Computed values

triclinic LiFeBO₃ (P1, No. 1)
functional: DFT-HSE06
computed least direct gap: 3.39 eV

orthorhombic Ba₂BiS₃ (Immm, No. 71)
functional: r²SCAN+rVV10
plasma frequency: 2.30 eV
rms Fermi velocity: 8.33 ×10⁵ m/s
resistivity times mean free path: 78.3 ×10⁻¹⁶ Ω m²
lowest plasma frequency: 0.12 eV
highest plasma frequency: 3.63 eV
resistivity times mean free path along best axis: 31.4 ×10⁻¹⁶ Ω m²

orthorhombic LaRh₃GeB (Cmcm, No. 63)
functional: DFT-r2SCAN
quadrupole coupling size (Ge): 52.1 MHz
highest NQR line (Ge): 8.67 MHz
field gradient Vzz (B): 0.63 ×10²¹ V/m²
field gradient's asymmetry (B): 0.17
quadrupole coupling size (B): 0.623 MHz
highest NQR line (B): 0.313 MHz

SrLa3Cu2O8 (Amm2)
functional: DFT-r2SCAN
electrons per atom (filled shells, O 2p): 4.9
band centre from the Fermi level (filled shells, O 2p): -3.10 eV

tetragonal SmPaGe₂O₈ (I-4m2, No. 119)
functional: r²SCAN shifted to the HSE06 gap
remark: 4f levels left out
onset of direct absorption at 1 per μm: 4.93 eV
computed onset above band gap: 0.05 eV
onset of direct absorption at 10 per μm: 4.99 eV
direct absorption at 589 nm: 0.00 per μm
efficiency of an ideal solar cell 0.5 μm thick by direct absorption: 0.0 %

orthorhombic Cs₂TiTe₃ (Cmcm, No. 63)
functional: r²SCAN+rVV10
volume: 41.6 Å³ per atom

monoclinic arsenic trioxide (As₂O₃) (C2, No. 5)
functional: r²SCAN+rVV10
hole density of states mass: 1.6 m_e
effective density of valence states at 300 K: 5.1e+19 per cm³
distance to the next valence band: 1.46 eV

CmSeBr (P21/c)
functional: r²SCAN+rVV10
electrons per atom (filled shells, Cm 6d): 1.8
electrons per atom (filled shells, Cm 5f): 7.1
band centre from the valence band top (filled shells, Cm 5f): -2.74 eV
electrons per atom (filled shells, Se 4p): 4.6
band centre from the valence band top (filled shells, Se 4p): -1.74 eV
electrons per atom (filled shells, Br 4p): 5.3

hexagonal Zr₃Ru₃Ge₂Si (P-62m, No. 189)
functional: DFT-r2SCAN
unscreened plasma energy of free electrons: 3.92 eV
least unscreened plasma energy over polarisations: 1.87 eV
lowest plasmon: 19.60 eV
sunlight absorbed by an opaque piece: 45 %
daylight through a 10 nm film: 18 %
width of hyperbolic range: 0.81 eV

V3Fe4Ga (R-3m)
functional: DFT-r2SCAN
wavelength (dip in reflectance): 560 nm
reflectance (dip in reflectance): 48 %

monoclinic NaSeO₂Br (P2₁/m, No. 11)
functional: DFT-r2SCAN
mean Bader charge (Na): 0.89 e
mean Bader charge (Se): 2.00 e
mean Bader charge (Br): -0.73 e
mean Bader charge (O): -1.08 e

CaSc5Bi6 (C2/m)
functional: r²SCAN+rVV10
states at Fermi level with spin-orbit coupling: 0.19 per eV per atom

monoclinic AgMgSn₂Te₄ (P2/m, No. 10)
functional: r²SCAN+rVV10
interband ε2 (0.5 eV): 15
interband ε2 (0.75 eV): 20
interband ε2 (1 eV): 7.1
interband ε2 (1.25 eV): 7.1
interband ε2 (1.5 eV): 9.4
interband ε2 (2 eV): 19

trigonal CaSn₂Te₃ (P-3m1, No. 164)
functional: r²SCAN+rVV10
computed least direct gap with spin-orbit coupling: 0.52 eV

rhombohedral K₂TlAl₃F₁₂ (R-3m, No. 166)
functional: DFT-r2SCAN
electron mass (in the ab plane): 1.6 m_e
electron mass (along c): 2.8 m_e

orthorhombic LaCoGe₃ (Cmmm, No. 65)
functional: DFT-r2SCAN
field gradient Vzz (La): -2.98 ×10²¹ V/m²
field gradient's asymmetry (La): 0.81
quadrupole coupling size (La): 14.8 MHz
highest NQR line (La): 2.96 MHz
field gradient Vzz (Co): -3.72 ×10²¹ V/m²
field gradient's asymmetry (Co): 0.19

Au5InGe (P4/mmm)
functional: DFT-r2SCAN
mean Bader charge (Au): -0.30 e
mean Bader charge (In): 0.93 e
mean Bader charge (Ge): 0.58 e

monoclinic KCa₂AcTe₄ (P2/m, No. 10)
functional: r²SCAN+rVV10
energy of formation: -1.80 eV per atom

rhombohedral La₄MgIn₂ (R-3m, No. 166)
functional: DFT-r2SCAN
volume: 33.5 Å³ per atom

MnTi(BO3)2 (R-3)
functional: r²SCAN+U
remark: Some of its fitted couplings may be false, so none of these values can be relied on
Curie Weiss temperature: -1.8 K

tetragonal Rb₂RuCl₅F (I4mm, No. 107)
functional: r²SCAN+rVV10
computed band gap: 0.59 eV

triclinic ScPd₄Au₅ (P-1, No. 2)
functional: DFT-r2SCAN
resistivity times mean free path along worst axis: 20.5 ×10⁻¹⁶ Ω m²

trigonal CsTlMo₂O₈ (P-3m1, No. 164)
functional: r²SCAN+SOC
valence spin splitting: 0.00 meV
valence spin splitting coefficient α: 0.00 eV Å
conduction spin splitting: 0.00 meV
conduction spin splitting coefficient α: 0.00 eV Å

AgFe(SO4)2 (C2/m)
functional: r²SCAN+U
elastic constant (C44): 23.2 GPa
elastic constant (C55): 17.5 GPa
elastic constant (C66): 36.2 GPa
elastic constant (C15): -17.7 GPa
elastic constant (C25): -16.6 GPa
elastic constant (C35): -17.5 GPa

cubic AgPd₅Se₈ (F-43m, No. 216)
functional: DFT-r2SCAN
unscreened plasma energy of free electrons: 2.48 eV
lowest plasmon: 18.31 eV
sunlight absorbed by an opaque piece: 45 %
daylight through a 10 nm film: 27 %
mean interband ε2 from 800 to 2500 nm: 28

tetragonal Y₂Pt₃CuSi₄ (P-4m2, No. 115)
functional: DFT-r2SCAN
elastic constant (C11): 238 GPa
elastic constant (C12): 87.1 GPa
elastic constant (C13): 135 GPa
elastic constant (C33): 230 GPa
elastic constant (C44): 70.3 GPa
elastic constant (C66): 43.1 GPa

Rb3K2NaBr6 (C2/m)
functional: r²SCAN+rVV10
mean Bader basin volume (Rb): 29.1 Å³
mean Bader basin volume (K): 21.8 Å³
mean Bader basin volume (Na): 10.7 Å³
mean Bader basin volume (Br): 47.5 Å³

tetragonal Au₅AlBi (P4/mmm, No. 123)
functional: DFT-r2SCAN
field gradient Vzz (Al): 0.02 ×10²¹ V/m²
field gradient Vzz (Bi): 19.7 ×10²¹ V/m²
field gradient's asymmetry (Bi): 0.00
quadrupole coupling size (Bi): 201 MHz
highest NQR line (Bi): 33.5 MHz

ErOF (R-3m)
functional: DFT-r2SCAN
bulk modulus: 160 GPa

orthorhombic Ta₇In (Cmmm, No. 65)
functional: DFT-r2SCAN
colour CIELAB (L*): 79
colour CIELAB (a*): 1
colour CIELAB (b*): 4
colour CIELAB (C*): 4

orthorhombic YbPtGe₂ (Immm, No. 71)
functional: DFT-r2SCAN
states at the Fermi level per eV per atom of its element (Yb 5d): 0.29
states at the Fermi level per eV per atom of its element (Yb 4f): 1.05
states at the Fermi level per eV per atom of its element (Pt 5d): 0.19
states at the Fermi level per eV per atom of its element (Ge 4s): 0.025
states at the Fermi level per eV per atom of its element (Ge 4p): 0.23

La12Co5S (C2/m)
functional: r²SCAN+rVV10
states at the Fermi level per eV per atom of its element (La 5d): 0.74
states at the Fermi level per eV per atom of its element (La 4f): 0.070
states at the Fermi level per eV per atom of its element (Co 3d): 0.24
states at the Fermi level per eV per atom of its element (S 3p): 0.055